DFT results

Q: What does r2SCAN+rVV10 give for an unsupported MgO(100) film (NaCl structure, Fm-3m, 8 cation layers) (2×2 cell, with 1 × (O replaced by 2 Cl) on each face per 35 Å² cell) (remark: not checked against measurements)?
A: The effective coordination number in cation layer 1 (counted from the surface, mean of both faces) is 5.0, the effective coordination number in cation layer 2 (counted from the surface, mean of both faces) is 5.6, the effective coordination number in cation layer 3 (counted from the surface, mean of both faces) is 6.0 and the effective coordination number in cation layer 4 (counted from the surface, mean of both faces) is 6.0.

Task: estimate the r2SCAN+rVV10 result for the reaction O-H* + butanal → O-(butanal·H)* on hydroxylated monoclinic ZrO2(-111) with 4.5 bridging OH nm⁻² (in-plane cell area 1.33 nm²).
Answer: H-O distance at the transition state (a bond that the reaction forms) 1.17 Å, C-O distance at the transition state (a bond that the reaction forms) 1.45 Å, O-H distance at the transition state (a bond that the reaction breaks) 1.24 Å and lower bound on the transition state's imaginary frequency 659 cm-1